Calculated properties

reaction Hf(CH3O)(MeCp)2(CH3)(NH3)* → Hf(CH3O)(MeCp)2(CH3)(NH2)* + H* on Hf/N-terminated HfN(100); rev-vdW-DF2 (remark: this method puts whole depositions too far uphill); reaction energy at infinite separation of the adsorbed species -0.23 eV
reaction cyclo[CH2CH2CH2CH2CH2CH2CH2CH2]* → cyclo[CH2CH2CH2CH2CH2CH2CH2CH]* + H* on Al/Cu-terminated η2-CuAl(001) (axes b < c < a); rev-vdW-DF2 (remark: not checked against measurements); reaction energy at infinite separation of the adsorbed species 0.01 eV
reaction Al(N(CH3)2)I2* → Al(N(CH3)2)I* + I* on Al/Cu-terminated θ-CuAl2(101); r²SCAN+rVV10//rev-vdW-DF2 (remark: this method puts whole depositions too far uphill); reaction energy at infinite separation of the adsorbed species -0.09 eV
surface dissociation step CHC* + * → C2* + H* on Al/Ru-terminated RuAl(110); r²SCAN+rVV10//rev-vdW-DF2 (remark: not checked against measurements; the slab's lower magnetic state isn't used); reaction energy at infinite separation of the adsorbed species 0.21 eV